Simulation summary

AuWSe4 (space group P2/m, monoclinic), lattice parameters set to CrAuSe4 values; PBEsol; electronic density of states near the Fermi level (within about 0.4 eV): 0.464 states/eV per atom; highest phonon frequency at q = 0 for the cell used in the calculation: 223.0 1/cm
Pt4BaO8 (space group R-3m, rhombohedral); r2SCAN (remark: doubtful: a missing or small moment may come from starting with too little spin, or none); electronic density of states near the Fermi level (within about 0.4 eV): 0.623 states/eV per atom
TiSi4TaC6 (space group P3m1), +2.4% biaxial strain in the (10-10) plane, other dimensions held; r2SCAN (remark: doubtful: the average over energy may be far from the value at the Fermi level itself, and can even change the other way); electronic density of states near the Fermi level (within about 0.4 eV): 0.175 states/eV per atom
Mo6WNb3 (space group Amm2, orthorhombic); PBEsol (remark: doubtful: it relaxed to a cell whose proportions differ from the given one's by over 8%); electronic density of states near the Fermi level (within about 0.4 eV): 0.485 states/eV per atom; G_VRH: 113.5 GPa; E_Hill: 296.6 GPa; highest phonon frequency at q = 0 for the cell used in the calculation: 264.9 1/cm; ΔE_mix vs. I4/mmm W2Mo3 and I4/mmm Nb2Mo3: -12.99 meV atom⁻¹; isotropic Poisson ratio (VRH): 0.307
ordered Ba0.5Ca0.5CuAs0.5P0.5 (space group C2/m, monoclinic); r2SCAN; electronic density of states near the Fermi level (within about 0.4 eV): 0.146 states/eV per atom
In3RuMg2 (space group R-3m, rhombohedral); HSE06; electronic density of states near the Fermi level (within about 0.4 eV): 0.334 states/eV per atom; G_VRH: 35.29 GPa; E_Hill: 92.09 GPa; second-order elastic constant C11: 103.6 GPa; second-order elastic constant C12: 53.85 GPa; second-order elastic constant C13: 60.03 GPa
SnNi3 (space group I4/mmm, tetragonal); rVV10; electronic density of states near the Fermi level (within about 0.4 eV): 0.898 states/eV per atom
RhSi2 (space group Fm-3m, cubic); LAK; electronic density of states near the Fermi level (within about 0.4 eV): 0.290 states/eV per atom
Bi2ZrCa (space group C2/m, monoclinic); PBEsol; electronic density of states near the Fermi level (within about 0.4 eV): 0.341 states/eV per atom
NbW2Mo9 (space group Immm), -1.5% biaxial strain in the (010) plane; HSE06; electronic density of states near the Fermi level (within about 0.4 eV): 0.423 states/eV per atom; ΔE vs. the undeformed cell: 11.88 meV atom⁻¹; mean in-plane stress (negative in compression): -8.198 GPa
WTa2V3C6 (space group P4mm, tetragonal); r2SCAN; electronic density of states near the Fermi level (within about 0.4 eV): 0.456 states/eV per atom
Co2HfV (space group P4/mmm); rev-vdW-DF2; electronic density of states near the Fermi level (within about 0.4 eV): 1.096 states/eV per atom; spin polarisation of the electronic states near the Fermi level: 49.78 %; largest local magnetic moment (spin contribution): 1.125 Bohr magnetons
CuZnPt2Ba4Sb4 (space group Imm2, orthorhombic), -3% strain along [001], no Poisson relaxation; r2SCAN; electronic density of states near the Fermi level (within about 0.4 eV): 0.232 states/eV per atom; ΔE vs. the undeformed cell: 10.22 meV atom⁻¹; tension-positive uniaxial stress: -3.757 GPa
AgTi (space group P4/mmm, tetragonal); HSE06; electronic density of states near the Fermi level (within about 0.4 eV): 0.937 states/eV per atom; highest phonon frequency at q = 0 for the cell used in the calculation: 273.2 1/cm
WReTeSe3 (space group Pmn21); HSE06; electronic density of states near the Fermi level (within about 0.4 eV): 0.320 states/eV per atom
Pt2WV (space group C2/m, monoclinic); r2SCAN; electronic density of states near the Fermi level (within about 0.4 eV): 0.713 states/eV per atom